With HSE06, we obtain for Zn3Se2Te (P3m1) a calculated largest gap near E_F of 1.388 eV and a calculated energy gap between occupied and unoccupied states of 1.388 eV. With r²SCAN+rVV10, we obtain for the cadmium bismuth lead oxide CdBi2PbO6 (#146) a calculated largest gap near E_F of 2.235 eV and a calculated energy gap between occupied and unoccupied states of 2.235 eV. With r²SCAN0, we obtain for a neutral Ga vacancy (site 3 of 3) in Ga5AlN5As (P3) (36-atom cell) a calculated largest gap near E_F of 1.289 eV, a calculated energy gap between occupied and unoccupied states of 0.920 eV, a net magnetic moment of the simulation cell (spin only) of 3 μ_B and a largest single-site spin moment (m_max) of 0.640 μ_B. With DD-r²SCANH, we obtain for Ba3BrInSe4 (#69) a calculated largest gap near E_F of 3.839 eV and a calculated energy gap between occupied and unoccupied states of 3.839 eV.